surface reaction of adsorbed H₂O with adsorbed I, giving adsorbed HI and OH, on the mixed Ni/Si-terminated (010) face of NiSi with axes ordered b < a < c by RPBE//rev-vdW-DF2 => E_a relative to separately adsorbed reactants 0.91 eV
reaction 2 NiCp(NO)(g) + 3 Al(CH3)3(g) → Ni2Al3(s) + 2 CpH(g) + HCN(g) + 2 CO(g) + 1/2 N2(g) + 6 CH4(g) by rev-vdW-DF2 (remark: this method missed its lab check, putting depositions too far uphill) => electronic energy change of the reaction, ΔE -5.98 eV, thermodynamic driving force as ΔG of reaction at 200 °C, each gas at 1 bar -9.45 eV, thermodynamic driving force as ΔG of reaction at 300 °C, each gas at 1 bar -10.14 eV, thermodynamic driving force as ΔG of reaction at 400 °C, each gas at 1 bar -10.81 eV
transition state of the gas-phase reaction Ru(C2H5)Cp(CO)2 + Si(NH2)(OSiH3)3 → Ru(NHSi(OSiH3)3)Cp(CO)2 + C2H6, singlet path, step 1 of 3; second reactant: a molecular model of an amino group on oxide; surface modeled: silicon oxynitride by ωB97X-D3(BJ) => H-C bond distance (bond that forms during the reaction) 1.26 Å, Mayer bond order (MBO) of the H–C bond created during the reaction 0.50
surface-chlorinated monoclinic HfO₂(-111), Cl coverage 2.3 terminal + 6.9 bridging per nm², one impact of a neutral 15 eV Ar atom, normal incidence, aimed at a point 0.1 Å from the middle of the widest gap between the top atoms, trajectory passing 0.14 Å from O 0.6 Å below the top and 1.89 Å from Hf 0.1 Å below the top, slab at 0 K by r²SCAN molecular dynamics (remark: not checked against measurements; one trajectory, not a mean) => polar exit angle θ_f of scattered Ar, measured from the normal 3 degrees, angle between the incident and final velocities of the scattered Ar 177 degrees
uncovered (110) surface of SnO₂ with the rutile structure, ordered monolayer of the thiol C12H23F3S (R-SH → RS* + H*, R = 12,12,12-trifluorododecyl, H* on a surface anion), 4.66 × 10¹⁴ molecules/cm², 2 per cell by BEEF-vdW on rev-vdW-DF2 geometries (remark: not checked against measurements; sensitive to the slab's thickness) => energy change per molecule on reaction of the gas with the uncoated surface (negative if energy is released) -1.44 eV
the reaction Al(dmap)Cl2* → Al(dmap)Cl* + Cl* on Al/Cu-terminated θ-CuAl2(101), dmap: 1-dimethylamino-2-propoxide by harmonic transition-state theory on RPBE//rev-vdW-DF2 => lg(k_fwd/s⁻¹) at 200 °C 9.2, lg(k_fwd/s⁻¹) at 300 °C 9.8, lg(k_fwd/s⁻¹) at 400 °C 10.2, log₁₀(k_−1/s⁻¹), reverse step, per site with θ = 1 for each reacting adsorbate, T = 300 °C 8.2, common logarithm of the reaction probability per molecule striking the surface from the gas at 300 °C -6.2
neutral Zn–Se bond hydrolysis in Zn(OH)(H₂O)₂–SeH (ZnSe cluster model) in water, neat H₂O, hydrolytic route, 3 added explicit H₂O by PBE0-D3(BJ)/SMD//B3LYP-D4 (remark: this method missed its lab check; includes the metal's uptake of water; the metal may hold too few waters) => free energy of the pre-reaction complex with respect to the isolated reactants at 25 °C -17.5 kJ mol⁻¹, ΔG_TS relative to the free reactants for Zn–Se bond scission at 25 °C 35.3 kJ mol⁻¹, product-complex free energy at 25 °C, referenced to the free reactants 39.9 kJ mol⁻¹
amorphous SiO₂ film surface carrying 4.1 fluorine atoms per nm², ligand transfer F* + GeCl4 → Cl* + GeFCl3, which hands Cl to a top Si atom (originally bonded to 3 O and 1 F), 1.45 nm² surface cell by transition-state theory on rev-vdW-DF2//r²SCAN+rVV10 (remark: r2SCAN+rVV10 missed its lab check on barriers; one patch of a glass that a learned potential made; the surface is metastable, as it has a lower form) => log10 of the reaction rate per free site (s⁻¹) from the gas at 1 Torr and 150 °C -18.1, log10 of the reaction rate per free site (s⁻¹) from the gas at 1 Torr and 250 °C -14.5, log10 of the reaction rate per free site (s⁻¹) from the gas at 1 Torr and 350 °C -12.0, log10 of the rate coefficient in s⁻¹ for crossing the activation barrier from the adsorbed state, 150 °C -11.6, log10 of the rate coefficient in s⁻¹ for crossing the activation barrier from the adsorbed state, 250 °C -7.1, log10 of the rate coefficient in s⁻¹ for crossing the activation barrier from the adsorbed state, 350 °C -4.1
silicon carbide [F-43m, #216], interstitial N at the Si core of the 90° Shockley partial, Burgers vector 1/6⟨112⟩, line along ⟨110⟩, glide plane (111), core structure: glide set, with the double-period reconstruction, one defect per 12.3 Å of line by dielectric-dependent r²SCAN hybrid on r²SCAN geometries (remark: the same calculation in r2SCAN missed its lab check in Si; the core shifts or is rebuilt, so it depends on the defects' spacing) => defect–dislocation interaction energy at defect charge q = +1, with attraction counted as positive 4.18 eV
clean Mo(110), one impact of a neutral 35 eV Ar atom, 0° off normal, aimed 0.1 Å from the center of the most open top-layer hollow, initial line of flight 1.56 and 1.72 Å from two top Mo atoms, T_sub = 0 K, depth w.r.t. the uppermost host atom (+ below, − above) by r²SCAN molecular dynamics (remark: one trajectory, not a mean) => projectile kinetic energy at 34.9 fs 9.84 eV, projectile kinetic energy at 47.7 fs 1.33 eV, projectile kinetic energy at 71 fs 2.63 eV, projectile kinetic energy at 103.4 fs 4.01 eV, projectile kinetic energy at 132.3 fs 4.34 eV, projectile kinetic energy at 160.6 fs 4.36 eV
Ru_Ni in NiAl(100) (Al-terminated, site depth 1.4 Å) by r²SCAN+rVV10 on rescaled rev-vdW-DF2 geometries (remark: the same calculation in rev-vdW-DF2 missed its lab check on pure metals) => segregation energy relative to the equivalent site 4.3 Å below the surface (negative if this site is favored) -0.29 eV
wurtzite gallium(III) nitride [P6₃mc, #186], Ga-site Ca neighboring Ga-site Sn, most favourable atomic arrangement for each defect charge by DD-r²SCAN (remark: not checked against measurements) => (0/+) thermodynamic transition level above the valence band edge 0.54 eV, pressure coefficient of the energy separation from the VBM up to the (+1/0) level -2 meV/GPa, pressure coefficient of E_C − ε(+1/0) 40 meV/GPa
monolayer MoSe2, etch step F2(g) → 2 F (together on 1 Se) (F2 breaking its F-F bond), 1.51 nm² surface cell by HSE06-D3(BJ)//r²SCAN+rVV10 (remark: its k-points omit Γ, so the gap may be too wide) => computed electronic gap of the starting thin slab model, counting surface states 2.01 eV, E_HOMO (slab, before reaction, vs. vacuum) -5.75 eV, slab conduction band minimum (CBM) including surface states, relative to vacuum, before reaction -3.74 eV, computed bandgap of the thin slab with surface states in the adsorbed-product configuration 1.68 eV
hexagonal La2O3 [P-3m1], F on O's site next to Zr on La's site, charge -1, spin 1/2, on the O site with 6 La at a mean 2.73 Å, about C1 symmetry, nucleus: La with 6 O at 2.35 to 2.93 Å and 1 F at 2.77 Å, with the most spin by DFT-HSE06 (remark: the cell is far too small for this state; the isotropic part lacks core polarization) => ¹³⁹La isotropic hyperfine coupling constant 31.5 MHz, ¹³⁹La dipolar hyperfine term A_dip (A∥ = A_iso + 2A_dip) 8.20 MHz
boron phosphide [F-43m, #216], tensile loading in the [111] direction, uniaxial stress state by DFT-r2SCAN => volume change at 15% tensile strain 13.7 %, volume change at 17.5% tensile strain 16.1 %
amorphous In-Ga-Zn oxide (In:Ga:Zn = 1:3:2), O atom (bonded to 1 In, 1 Ga and 1 Zn at 1.88 to 2.21 Å), defect-free, quenched sample 6 by HSE06 on r²SCAN geometries (remark: such values missed their lab check; a learned potential made the glass) => NQCC C_Q for ¹⁷O -3.75 MHz